Relaxed structures from a DFT study of interstitial O in amorphous In-Ga-Zn oxide (In:Ga:Zn = 3:1:2)

They can include metastable forms and reference structures, such as a clean host or a free molecule. Learned potentials proposed many of the starting structures, and made any amorphous part.

A periodic cell (Ga12In36O96Zn24), relaxed in r2SCAN:
168
Lattice="13.0442 0 0 0 13.0442 0 0 0 13.0442" pbc="T T T"
In 5.198 9.959 0.106
O 11.932 10.058 0.194
O 6.04 1.399 0.379
O 9.043 9.588 0.39
O 3.617 12.924 0.404
O 8.9 1.748 0.581
In 2.385 11.174 0.589
Ga 12.355 1.342 0.88
O 9.618 4.282 0.947
O 6.391 4.356 0.921
O 1.39 7.954 0.876
O 1.086 1.612 1.041
In 7.707 0.135 1.057
O 8.267 6.739 1.135
O 3.722 5.589 1.346
In 10.426 11.216 1.263
O 11.884 12.722 1.439
In 10.347 6.171 1.518
O 6.224 8.808 1.542
Ga 8.085 8.532 1.559
O 3.607 2.401 1.663
Zn 5.322 6.917 1.747
O 4.171 10.82 1.831
Ga 9.703 2.688 1.924
In 12.966 9.14 1.915
Zn 4.67 3.95 1.994
In 4.762 0.657 2.057
O 11.491 2.408 2.195
O 11.27 7.869 2.345
O 8.776 11.897 2.302
In 2.295 6.813 2.44
O 1.283 11.043 2.398
In 7.494 4.716 2.673
O 11.761 5.346 2.878
O 6.626 0.403 2.988
In 2.044 1.954 3.011
O 11.549 10.448 2.979
O 4.032 7.792 3.118
O 8.631 2.961 3.343
O 8.539 8.881 3.297
In 5.046 9.602 3.274
In 12.655 12.213 3.347
O 0.931 3.71 3.371
Ga 12.163 3.659 3.379
O 6.298 6.36 3.389
O 5.862 3.515 3.546
O 0.908 8.065 3.589
Zn 2.821 11.644 3.563
O 3.492 0.379 3.742
O 9.051 5.694 3.788
O 0.656 0.823 4.019
In 12.201 6.953 4.138
Zn 10.275 9.472 4.085
In 7.833 11.708 4.108
O 2.847 5.534 4.211
In 7.832 7.289 4.429
In 7.151 1.918 4.485
O 3.464 10.178 4.598
O 6.174 10.64 4.608
O 11.353 12.889 4.821
Zn 1.824 9.185 4.945
O 3.008 2.902 4.997
O 11.357 3.324 5.025
Zn 4.68 3.926 5.014
Ga 1.615 4.304 4.998
Zn 9.626 4.276 4.99
In 4.092 6.935 5.161
O 11.375 8.454 5.371
O 9.243 10.646 5.389
O 8.116 0.249 5.48
O 0.319 5.752 5.546
In 12.463 1.456 5.675
O 0.904 10.699 5.812
In 3.68 1.156 6.018
O 5.55 2.173 5.964
O 8.202 3.282 5.967
O 5.444 8.279 5.993
O 0.696 3.212 6.309
O 2.626 8.004 6.26
In 4.684 10.343 6.348
O 8.134 7.708 6.37
In 10.314 12.279 6.45
O 4.98 5.309 6.46
O 3.486 12.195 6.537
Zn 12.501 9.73 6.645
O 10.554 5.643 6.703
Zn 12.264 4.562 6.765
Zn 1.113 6.965 6.873
O 0.844 0.522 7.002
Ga 1.693 11.916 6.96
Zn 9.317 2.148 7.149
Zn 10.84 7.575 7.095
In 8.223 9.763 7.061
Zn 7.383 12.752 7.208
O 10.935 1.17 7.264
In 6.6 3.441 7.331
O 6.407 11.1 7.388
In 6.375 7.112 7.504
O 12.747 8.075 7.689
O 11.826 11.267 7.717
O 7.53 1.499 8.014
O 9.027 11.652 8.027
O 7.622 5.354 8.076
O 3.347 1.575 8.184
In 1.357 2.514 8.199
Ga 9.484 5.238 8.15
O 9.823 8.827 8.203
Zn 3.987 5.26 8.314
O 2.282 6.334 8.314
O 4.059 9.793 8.448
O 9.762 3.491 8.538
Zn 3.247 8.033 8.563
O 12.888 4.212 8.678
O 7.178 8.744 8.748
Zn 12.743 12.787 8.762
O 1.631 11.799 8.878
O 5.527 4.012 9.018
O 4.951 6.921 9.095
O 2.634 3.894 9.313
In 10.527 10.568 9.258
Zn 2.967 0.126 9.437
In 5.835 10.544 9.394
O 0.01 1.502 9.496
In 11.468 2.793 9.494
O 9.962 6.47 9.504
Zn 0.056 8.265 9.576
Ga 8.676 7.946 9.654
In 1.32 5.39 9.926
In 7.714 0.909 9.953
Zn 7.013 4.988 9.972
In 4.219 2.763 10.077
O 1.907 8.591 10.162
O 4.304 11.861 10.31
O 7.191 11.991 10.294
In 2.625 10.515 10.358
O 11.918 9.466 10.524
O 11.445 12.16 10.477
O 9.549 1.529 10.618
O 12.819 6.576 10.562
O 9.213 9.426 10.724
O 6.028 1.718 10.848
O 7.563 6.75 10.752
Zn 5.769 7.608 10.78
Ga 11.152 5.928 10.883
O 3.223 1.254 11.119
O 11.036 4.133 11.08
O 6.155 9.497 11.303
Ga 10.537 0.264 11.603
O 7.63 4 11.6
O 2.554 6.079 11.59
Zn 12.67 10.984 11.576
In 7.962 10.739 11.83
O 1.393 11.51 11.838
In 5.073 0.066 11.859
O 4.61 3.84 11.931
In 9.566 3.164 12.136
Zn 2.114 7.929 12.094
In 10.682 8.773 12.166
O 11.454 1.647 12.373
O 3.31 9.638 12.357
Ga 6.231 3.063 12.533
Ga 4.003 5.491 12.509
O 10.651 6.764 12.462
O 5.407 6.74 12.577
O 9.394 12.195 12.566
Zn 7.322 5.904 12.66
Zn 2.53 1.494 12.9
O 6.443 11.736 13.028

A periodic cell (Ga12In36O96Zn24), relaxed in r2SCAN:
168
Lattice="13.0442 0 0 0 13.0442 0 0 0 13.0442" pbc="T T T"
O 11.839 10.098 0.114
O 8.986 9.587 0.326
O 3.17 0.041 0.519
O 5.935 1.547 0.56
O 8.876 1.686 0.633
O 0.843 1.651 0.686
O 1.158 7.863 0.694
In 2.345 11.145 0.713
Ga 12.116 1.333 0.806
O 6.536 4.543 0.822
O 9.624 4.261 0.904
In 7.55 0.148 1.095
O 3.655 5.793 1.228
O 8.272 6.783 1.195
In 10.329 11.236 1.205
O 6.2 8.851 1.445
O 11.812 12.708 1.424
In 10.314 6.126 1.528
Ga 8.049 8.579 1.539
O 4.255 10.857 1.527
Zn 5.271 7.036 1.647
O 3.513 2.74 1.789
In 12.802 9.063 1.795
Ga 9.596 2.727 1.948
O 11.395 2.379 2.188
O 1.064 10.674 2.223
O 8.625 11.817 2.218
In 2.218 6.987 2.263
O 11.17 7.799 2.437
In 1.965 1.636 2.471
In 5.113 1.668 2.563
Zn 3.912 4.405 2.575
In 7.322 4.758 2.717
O 11.823 5.264 2.863
O 11.375 10.412 2.91
O 3.939 7.958 2.974
O 6.818 0.591 3.136
In 4.962 9.796 3.09
In 12.712 12.001 3.228
O 8.42 8.919 3.3
O 8.541 3.053 3.373
Ga 12.171 3.565 3.388
O 6.069 6.399 3.409
O 5.618 3.608 3.463
O 0.851 8.044 3.491
O 0.925 3.216 3.551
O 1.284 0.138 3.709
O 2.839 5.445 3.904
O 8.846 5.71 3.889
O 3.817 0.869 4.004
Zn 10.274 9.242 3.995
In 12.281 6.854 4.137
In 7.918 11.56 4.11
Zn 2.896 12.194 4.248
In 7.61 7.385 4.448
O 3.459 10.383 4.453
O 6.125 10.723 4.489
In 7.569 1.78 4.735
Zn 1.891 9.254 4.692
O 11.581 12.917 4.735
In 4.212 6.914 4.899
O 11.303 3.254 4.99
Ga 1.687 4.181 4.99
Zn 9.647 4.373 5.068
Zn 4.924 3.96 5.228
O 11.435 8.354 5.337
O 9.329 10.488 5.334
O 0.455 5.639 5.509
O 8.379 0.035 5.569
In 12.442 1.469 5.736
O 3.167 3.327 5.745
O 5.626 8.254 5.764
O 0.977 10.639 5.784
O 2.708 7.96 5.904
O 5.821 2.236 5.97
In 3.866 1.314 6.099
O 8.495 3.14 6.152
In 4.765 10.291 6.208
O 0.596 3.114 6.341
In 10.417 12.122 6.285
O 3.454 12.256 6.348
O 5.12 5.495 6.431
O 8.213 7.609 6.368
Zn 12.598 9.626 6.58
O 10.626 5.561 6.733
Zn 1.282 6.994 6.739
Zn 12.352 4.568 6.827
O 0.858 0.485 6.975
Zn 10.89 7.506 7.049
Ga 1.707 11.874 6.96
In 8.298 9.649 7.062
O 11.051 0.904 7.311
O 6.487 11.019 7.305
In 6.408 7.053 7.434
Zn 7.593 12.608 7.366
Zn 9.521 2.005 7.475
In 6.845 3.317 7.484
O 12.839 7.968 7.615
O 11.903 11.167 7.616
O 9.16 11.489 7.928
O 7.646 1.384 8.127
In 1.488 2.49 8.146
O 7.754 5.236 8.142
O 3.478 1.535 8.187
Ga 9.614 5.147 8.238
Zn 4.06 5.214 8.217
O 2.398 6.391 8.222
O 9.903 8.71 8.201
O 4.164 9.741 8.239
Zn 3.344 8.045 8.642
Zn 12.573 12.915 8.578
O 10.078 3.439 8.654
O 13.03 4.264 8.725
O 7.225 8.626 8.73
O 1.727 11.762 8.841
O 5.571 3.929 8.997
O 5.016 6.87 9.06
O 2.721 3.914 9.223
In 10.601 10.502 9.181
Zn 3.113 0.035 9.345
In 5.809 10.537 9.319
O 0.151 1.504 9.499
Zn 0.069 8.254 9.499
O 10.033 6.408 9.573
Ga 8.727 7.867 9.638
In 11.762 2.912 9.773
In 1.422 5.455 9.838
Zn 7.016 4.932 10.015
In 7.494 0.864 10.121
In 4.195 2.746 10.121
O 1.928 8.641 10.066
O 7.324 11.863 10.05
O 11.444 12.179 10.34
In 2.524 10.586 10.448
O 4.306 11.783 10.41
O 11.976 9.472 10.49
O 9.365 1.474 10.621
O 12.892 6.6 10.567
Zn 5.836 7.576 10.699
O 9.221 9.394 10.663
O 7.615 6.674 10.8
O 3.066 1.177 10.978
O 5.807 1.577 10.98
Ga 11.241 5.953 10.971
O 6.166 9.475 11.205
O 11.097 4.169 11.266
Ga 10.434 0.211 11.445
O 7.593 3.75 11.485
O 2.612 6.126 11.474
Zn 12.623 11.041 11.548
In 7.939 10.75 11.741
O 4.645 3.913 11.876
O 1.305 11.748 11.886
Zn 2.015 7.916 11.996
In 9.506 3.093 12.113
In 10.64 8.791 12.106
In 4.741 0.159 12.172
O 11.368 1.608 12.209
Zn 1.756 0.745 12.308
O 3.15 9.643 12.33
Ga 4.027 5.543 12.447
O 5.391 6.837 12.515
O 10.707 6.805 12.518
O 9.392 12.143 12.474
Ga 6.187 3.161 12.634
Zn 7.316 6.005 12.705
O 6.4 11.854 12.863
In 5.157 9.94 12.957

A periodic cell (Ga12In36O96Zn24), relaxed in r2SCAN:
168
Lattice="13.0442 0 0 0 13.0442 0 0 0 13.0442" pbc="T T T"
O 11.784 10.207 0.057
O 8.953 9.628 0.332
O 1.167 8.338 0.477
In 2.288 10.847 0.473
O 3.385 12.664 0.529
Ga 12.261 1.352 0.724
O 9.093 1.633 0.686
O 1.021 1.488 0.797
O 6.09 1.813 0.762
O 6.329 4.862 1.027
O 9.515 4.259 1.059
In 7.578 0.259 1.15
O 3.546 6.021 1.233
O 8.356 6.8 1.157
In 10.301 11.329 1.172
O 3.73 9.614 1.437
O 11.746 12.825 1.441
O 6.22 8.645 1.508
Ga 8.084 8.572 1.537
In 10.364 6.129 1.587
In 12.731 9.215 1.758
O 3.532 2.832 1.892
Ga 9.805 2.661 2.016
Zn 5.443 6.653 1.976
In 2.525 7.809 1.95
O 11.633 2.521 2.054
O 1.03 10.819 2.123
O 8.625 11.851 2.229
O 11.25 7.843 2.415
Zn 3.292 4.57 2.491
In 2.037 1.623 2.641
In 5.153 1.752 2.657
O 12.037 5.334 2.745
In 7.517 4.593 2.752
O 11.352 10.495 2.885
In 5.031 9.651 3.084
O 6.795 0.516 3.199
In 12.691 12.091 3.191
Ga 12.351 3.661 3.338
O 4.162 7.723 3.257
O 8.493 8.868 3.288
O 8.757 2.931 3.447
O 1.005 8.154 3.388
O 1.113 3.345 3.562
O 6.344 6.178 3.648
O 6.044 3.337 3.762
O 9.176 5.629 3.758
O 1.229 0.183 3.869
O 3.778 0.883 4.003
In 12.446 6.923 4.036
Zn 10.292 9.332 3.994
In 7.852 11.68 4.107
O 3.196 5.163 4.306
Zn 2.858 12.174 4.253
In 7.949 7.223 4.395
O 3.473 10.362 4.364
O 6.124 10.666 4.453
O 11.528 12.94 4.718
In 7.48 1.854 4.765
Zn 1.909 9.263 4.772
O 11.416 3.225 4.863
Zn 9.749 4.252 5.068
Zn 4.807 3.921 5.164
Ga 1.748 4.131 5.176
In 4.209 6.859 5.165
O 11.455 8.352 5.261
O 9.269 10.525 5.311
O 0.489 5.652 5.478
O 8.334 0.093 5.605
In 12.427 1.474 5.726
O 0.954 10.626 5.798
O 3.149 3.19 6.008
O 5.526 8.28 5.994
O 5.793 2.106 6.136
O 2.686 8.017 6.077
In 3.889 1.228 6.217
O 8.485 3.184 6.193
In 4.732 10.294 6.213
O 8.256 7.598 6.347
O 3.422 12.195 6.323
In 10.352 12.163 6.267
O 0.548 3.159 6.401
O 5.227 5.35 6.529
Zn 12.528 9.639 6.569
O 10.617 5.528 6.751
Zn 1.198 6.986 6.766
O 0.852 0.519 6.945
Zn 12.371 4.636 6.899
Zn 10.792 7.508 6.946
Ga 1.648 11.896 6.943
In 8.246 9.67 7.027
O 11.023 0.926 7.296
O 6.443 11.047 7.299
In 6.474 6.981 7.422
Zn 7.547 12.671 7.385
Zn 9.502 2.039 7.537
In 6.787 3.36 7.493
O 12.731 7.936 7.553
O 11.839 11.182 7.58
O 9.092 11.506 7.914
O 2.388 6.241 8.12
O 7.662 1.426 8.199
In 1.532 2.506 8.15
O 7.782 5.23 8.21
O 9.874 8.734 8.165
O 3.457 1.486 8.3
Zn 4.083 5.119 8.267
Ga 9.647 5.13 8.294
O 4.074 9.787 8.335
Zn 3.308 7.979 8.386
Zn 12.512 12.963 8.558
O 10.125 3.434 8.735
O 7.212 8.598 8.717
O 13.002 4.298 8.793
O 1.646 11.786 8.808
O 4.972 6.855 8.96
O 5.609 3.893 9.132
In 10.529 10.552 9.171
O 2.738 3.883 9.326
In 5.816 10.582 9.32
Zn 12.955 8.248 9.422
Zn 2.951 0.068 9.476
O 0.167 1.528 9.462
O 10.063 6.436 9.591
Ga 8.762 7.905 9.623
In 1.412 5.467 9.811
O 1.813 8.56 9.785
In 11.799 2.918 9.909
Zn 7.022 4.939 10.071
In 2.637 10.447 10.1
O 7.301 11.893 10.099
In 7.47 0.889 10.178
In 4.201 2.721 10.255
O 4.315 11.824 10.298
O 11.409 12.239 10.277
Zn 5.909 7.617 10.456
O 11.915 9.498 10.455
O 12.894 6.641 10.597
O 9.173 9.439 10.66
O 9.307 1.566 10.761
O 7.634 6.712 10.79
Ga 11.243 5.99 11.019
O 3.104 1.145 11.124
O 5.824 1.595 11.129
O 6.176 9.492 11.196
O 11.055 4.209 11.363
Zn 12.631 11.07 11.446
Ga 10.445 0.262 11.451
O 2.486 6.143 11.493
Zn 1.797 7.947 11.715
O 7.542 4.018 11.767
In 7.853 10.787 11.83
O 1.344 11.68 11.768
O 3.166 9.527 11.928
O 4.582 4.022 11.978
O 11.54 1.608 12.106
In 10.595 8.848 12.103
In 4.816 12.995 12.084
In 9.449 3.158 12.215
O 5.286 6.984 12.325
Ga 3.943 5.68 12.441
O 9.417 12.151 12.421
Zn 1.899 0.518 12.461
O 10.729 6.861 12.557
Zn 7.389 6.061 12.688
Ga 6.088 3.38 12.845
In 4.98 9.068 12.839
O 6.468 11.981 12.972

A periodic cell (Ga12In36O97Zn24), relaxed in r2SCAN:
169
Lattice="13.0442 0 0 0 13.0442 0 0 0 13.0442" pbc="T T T"
O 11.777 10.236 0.056
O 8.941 9.657 0.318
In 2.231 10.814 0.449
O 1.132 8.37 0.468
O 3.349 12.627 0.505
Ga 12.262 1.37 0.697
O 9.128 1.692 0.742
O 1.027 1.494 0.768
O 6.13 1.852 0.77
O 6.281 4.907 1.026
O 8.337 6.856 1.046
In 7.608 0.288 1.115
O 9.439 4.323 1.083
O 3.474 6.001 1.229
In 10.295 11.347 1.173
O 3.67 9.584 1.401
O 11.745 12.851 1.427
In 10.38 6.19 1.488
O 6.174 8.649 1.479
Ga 8.047 8.595 1.505
In 12.701 9.214 1.788
O 3.567 2.833 1.875
O 11.65 2.592 1.97
Zn 5.366 6.634 1.955
In 2.448 7.78 1.966
Ga 9.827 2.752 2.052
O 1.017 10.815 2.138
O 8.625 11.889 2.218
O 11.183 7.897 2.409
Zn 3.167 4.545 2.493
In 2.072 1.608 2.599
O 12.122 5.366 2.572
In 5.195 1.787 2.668
In 7.534 4.674 2.714
O 11.324 10.522 2.885
In 4.97 9.681 3.023
O 6.86 0.583 3.19
Ga 12.425 3.716 3.241
O 4.129 7.731 3.232
O 8.388 9.023 3.249
In 12.687 12.102 3.175
O 9.128 6.126 3.435
O 0.929 8.11 3.411
O 8.849 3.141 3.532
O 1.194 3.4 3.493
O 6.322 6.186 3.618
O 6.112 3.369 3.758
O 1.222 0.218 3.861
O 3.805 0.87 3.972
Zn 10.25 9.321 3.962
In 12.25 6.865 4.056
In 7.849 11.675 4.085
Zn 2.849 12.18 4.246
O 3.199 5.177 4.301
O 3.441 10.352 4.348
In 7.608 7.546 4.444
O 6.077 10.707 4.387
O 10.073 5.88 4.544
O 11.543 3.13 4.75
Zn 1.875 9.238 4.748
O 11.545 12.921 4.716
In 7.549 1.893 4.753
Zn 4.846 3.93 5.145
In 4.218 6.85 5.135
Ga 1.762 4.14 5.173
Zn 9.922 4.089 5.256
O 11.431 8.427 5.272
O 9.244 10.522 5.311
O 0.474 5.648 5.465
O 8.351 0.094 5.582
In 12.495 1.454 5.691
O 5.697 8.238 5.805
O 0.961 10.616 5.79
O 3.193 3.186 5.957
O 5.839 2.112 6.122
O 2.753 8.041 6.081
In 3.919 1.233 6.195
In 4.751 10.292 6.158
In 10.358 12.161 6.249
O 8.57 3.108 6.264
O 8.313 7.589 6.338
O 3.442 12.2 6.295
O 0.596 3.173 6.424
O 5.243 5.372 6.503
Zn 12.504 9.638 6.535
Zn 1.205 7.012 6.705
O 0.891 0.516 6.931
Zn 10.728 7.464 6.874
Ga 1.669 11.883 6.922
Zn 12.495 4.669 7.011
O 10.745 5.475 6.967
In 8.28 9.669 7.052
O 11.067 0.918 7.278
O 6.461 11.034 7.26
In 6.526 6.944 7.413
Zn 7.557 12.663 7.353
In 6.838 3.308 7.521
O 12.735 7.927 7.512
O 11.845 11.183 7.577
Zn 9.553 1.987 7.661
O 9.107 11.51 7.911
O 2.376 6.213 8.062
O 7.682 1.386 8.229
In 1.541 2.477 8.177
Zn 4.089 5.103 8.222
O 7.826 5.19 8.219
O 9.887 8.7 8.185
O 4.11 9.762 8.244
O 3.483 1.478 8.282
Zn 3.289 7.971 8.325
Ga 9.694 5.075 8.421
Zn 12.505 12.956 8.529
O 7.21 8.593 8.697
O 1.665 11.768 8.781
O 10.131 3.371 8.892
O 0.001 4.229 8.89
O 4.969 6.857 8.896
O 5.622 3.88 9.116
In 10.538 10.54 9.16
O 2.775 3.883 9.302
In 5.814 10.559 9.283
Zn 2.966 0.051 9.445
Zn 12.945 8.245 9.371
O 0.189 1.475 9.475
Ga 8.759 7.897 9.634
O 10.047 6.419 9.686
O 1.818 8.54 9.733
In 1.446 5.471 9.793
In 11.851 2.87 10.041
Zn 7.009 4.935 10.063
In 2.619 10.428 10.078
O 7.294 11.856 10.081
In 7.444 0.847 10.203
In 4.209 2.706 10.244
O 4.306 11.787 10.269
O 11.367 12.233 10.28
Zn 5.866 7.621 10.414
O 11.926 9.494 10.443
O 12.922 6.653 10.576
O 7.586 6.723 10.75
O 9.16 9.446 10.654
O 9.243 1.564 10.839
Ga 11.291 5.989 11.045
O 3.091 1.124 11.096
O 5.795 1.564 11.126
O 6.144 9.481 11.182
Zn 12.608 11.085 11.434
Ga 10.415 0.259 11.456
O 11.079 4.218 11.454
O 2.465 6.144 11.489
Zn 1.735 7.935 11.695
O 1.328 11.669 11.74
O 7.506 4.042 11.773
In 7.827 10.781 11.83
O 3.123 9.501 11.896
O 11.574 1.584 12.05
O 4.555 4.012 11.974
In 10.592 8.884 12.092
In 4.782 12.961 12.066
In 9.404 3.198 12.235
O 5.251 6.963 12.296
Zn 1.877 0.497 12.429
Ga 3.904 5.662 12.446
O 9.367 12.189 12.448
O 10.805 6.913 12.552
Zn 7.303 6.112 12.653
In 4.93 9.039 12.811
Ga 6.061 3.412 12.863
O 6.46 12.009 12.959

A periodic cell (Ga12In36O97Zn24), relaxed in HSE06:
169
Lattice="13.0442 0 0 0 13.0442 0 0 0 13.0442" pbc="T T T"
O 11.756 10.223 0.058
O 8.925 9.672 0.313
O 1.144 8.361 0.479
In 2.246 10.81 0.454
O 3.367 12.603 0.463
Ga 12.259 1.37 0.7
O 9.106 1.704 0.739
O 1.024 1.471 0.772
O 6.126 1.88 0.784
O 6.306 4.92 1.038
O 8.366 6.878 1.023
In 7.593 0.311 1.133
O 9.467 4.328 1.061
O 3.475 6.013 1.232
In 10.286 11.354 1.172
O 3.686 9.588 1.411
O 11.735 12.853 1.43
In 10.385 6.194 1.486
Ga 8.05 8.6 1.502
O 6.179 8.653 1.484
In 12.702 9.213 1.771
O 3.549 2.835 1.896
O 11.64 2.584 1.977
Ga 9.819 2.764 2.037
Zn 5.374 6.644 1.957
In 2.455 7.792 1.971
O 1.002 10.809 2.105
O 8.623 11.913 2.218
O 11.216 7.882 2.402
Zn 3.147 4.557 2.491
In 2.06 1.616 2.605
O 12.11 5.356 2.594
In 5.187 1.808 2.674
In 7.521 4.669 2.737
O 11.326 10.521 2.868
In 4.973 9.667 3.036
O 6.847 0.601 3.189
O 4.128 7.731 3.236
O 8.41 8.996 3.245
In 12.687 12.099 3.156
Ga 12.41 3.705 3.251
O 9.129 6.105 3.434
O 0.944 8.112 3.409
O 8.831 3.136 3.513
O 1.176 3.39 3.5
O 6.338 6.194 3.612
O 1.241 0.186 3.816
O 6.104 3.374 3.768
O 3.81 0.883 3.968
In 12.272 6.869 4.044
Zn 10.268 9.324 3.968
In 7.852 11.681 4.081
O 3.186 5.185 4.302
Zn 2.874 12.187 4.25
In 7.621 7.537 4.434
O 3.466 10.353 4.365
O 6.094 10.702 4.367
O 10.05 5.865 4.522
O 11.576 12.896 4.729
In 7.537 1.893 4.754
O 11.538 3.113 4.761
Zn 1.892 9.242 4.76
In 4.19 6.862 5.138
Zn 4.839 3.953 5.154
Ga 1.755 4.132 5.17
Zn 9.912 4.079 5.248
O 11.45 8.408 5.27
O 9.24 10.526 5.307
O 0.471 5.637 5.472
O 8.343 0.092 5.567
In 12.475 1.444 5.711
O 5.662 8.246 5.8
O 0.984 10.611 5.811
O 3.189 3.182 5.932
O 5.839 2.121 6.131
O 2.731 8.022 6.086
In 3.922 1.25 6.184
In 4.773 10.292 6.158
In 10.361 12.145 6.24
O 8.556 3.096 6.258
O 8.261 7.603 6.333
O 3.446 12.225 6.289
O 0.599 3.152 6.428
O 5.214 5.407 6.499
Zn 12.524 9.64 6.542
Zn 1.203 6.991 6.724
O 0.857 0.497 6.942
Zn 10.785 7.462 6.904
Ga 1.682 11.889 6.928
Zn 12.489 4.65 7.008
O 10.744 5.474 6.975
In 8.286 9.663 7.049
O 11.042 0.9 7.263
O 6.471 11.023 7.259
Zn 7.573 12.652 7.347
In 6.495 6.967 7.402
In 6.841 3.287 7.535
O 12.747 7.938 7.53
O 11.829 11.172 7.573
Zn 9.544 1.986 7.662
O 9.114 11.492 7.901
O 2.372 6.228 8.103
O 7.678 1.376 8.24
In 1.53 2.476 8.19
Zn 4.088 5.118 8.236
O 7.818 5.169 8.212
O 9.879 8.695 8.179
O 4.135 9.766 8.226
O 3.458 1.493 8.256
Zn 3.288 7.99 8.342
Ga 9.682 5.072 8.415
Zn 12.486 12.963 8.521
O 7.21 8.589 8.697
O 1.7 11.767 8.78
O 10.144 3.371 8.877
O 0.016 4.224 8.889
O 4.977 6.866 8.903
O 5.616 3.868 9.111
In 10.539 10.531 9.154
O 2.772 3.877 9.315
In 5.814 10.554 9.278
Zn 3.007 0.054 9.419
Zn 12.959 8.245 9.397
O 0.162 1.493 9.465
Ga 8.754 7.897 9.628
O 10.033 6.413 9.684
In 1.447 5.458 9.807
O 1.826 8.571 9.762
In 11.85 2.892 10.033
Zn 7.005 4.932 10.056
In 2.602 10.455 10.121
O 7.285 11.855 10.075
In 7.442 0.837 10.207
In 4.207 2.719 10.263
O 4.309 11.778 10.265
O 11.363 12.231 10.271
Zn 5.879 7.634 10.422
O 11.904 9.49 10.444
O 12.915 6.629 10.561
O 7.583 6.718 10.746
O 9.155 9.44 10.652
O 9.229 1.557 10.848
Ga 11.281 5.994 11.043
O 3.098 1.126 11.081
O 5.787 1.548 11.103
O 6.14 9.499 11.194
Ga 10.419 0.262 11.447
O 11.061 4.219 11.436
Zn 12.589 11.076 11.442
O 2.457 6.13 11.502
Zn 1.764 7.934 11.708
O 1.323 11.641 11.745
O 7.51 4.041 11.777
In 7.832 10.798 11.824
O 3.14 9.508 11.915
O 4.566 4.022 11.986
In 4.79 12.952 12.04
O 11.565 1.585 12.057
In 10.569 8.889 12.094
In 9.403 3.193 12.23
O 5.24 6.973 12.299
Zn 1.894 0.491 12.422
O 9.396 12.17 12.431
Ga 3.903 5.669 12.454
O 10.815 6.926 12.548
Zn 7.334 6.107 12.649
In 4.937 9.035 12.82
Ga 6.071 3.434 12.88
O 6.489 12.059 12.933
